Simulation summary

compound; symmetry; method; net magnetization [Bohr magnetons per atom]
LuAg₄; I4/m; r2SCAN; 0.00